Computed values

Task: estimate the HSE06 hybrid DFT result for Si substituting for C close to the interface between SiO2 and 4H-SiC(11-20) (0.3 Å into the 4H-SiC from interface 2, at a site bonded to 1 O + 3 Si) (remark: one site in one model; one charge is only metastable; includes a wider rearrangement of the stack; its depth differs with its charge; this method missed its lab check).
Answer: transition level above valence band of 4H-SiC (0/-1) 3.97 eV, transition level below conduction band of 4H-SiC (0/-1) -0.84 eV, transition level above valence band of amorphous SiO2 (0/-1) 6.08 eV and transition level below conduction band of amorphous SiO2 (0/-1) 1.39 eV